Simulation summary

Task: estimate the r2SCAN result for V₃Ta₅ in P4/mmm (remark: doubtful: two programs disagree under PBEsol).
Answer: reflectance at 589 nm 44.81 %, refractive index at 589 nm 2.880, extinction coefficient at 589 nm 2.412 and extinction coefficient at 193 nm 2.835

Task: estimate the HSE06 result for ZnSiP₂ in Pna2₁.
Answer: longest distance from Si to its first shell of neighbours 2.264 Å

Task: estimate the MS-B86bl result for Bi3SbTe6 in R-3m (R-3m order with 17% unlike pairs) (remark: doubtful: it includes the strain energy of another functional's geometry).
Answer: energy of formation -0.18 eV per atom

Q: What does vdW-DF2 give for C₃₄H₄₄ in P1̄ (remark: doubtful)?
A: The hole mass (harmonic mean over directions) is 7.381 m_e.

Task: estimate the HSE06 result for RbIrF₆ in R3̄m.
Answer: largest spin moment on one atom 1.396 μB and median energy of the optical transitions 9.739 eV

Task: estimate the r2SCAN result for Zr3Fe2Cu in Cmmm (+2% biaxial strain in the (001) plane).
Answer: density of states within about 0.2 eV of the Fermi level 0.600 states/eV per atom, energy relative to the unstrained cell 11.32 meV/atom and mean in-plane stress, positive in tension 5.535 GPa

Task: estimate the r2SCAN result for Mn₄FeIr₃ in I4/mmm (remark: without LO-TO splitting).
Answer: top optical phonon 285 cm⁻¹

Task: estimate the HSE06 result for Ir₈Pt in I4/mmm.
Answer: lowest optical phonon at the zone centre (negative if imaginary) 115.5 cm⁻¹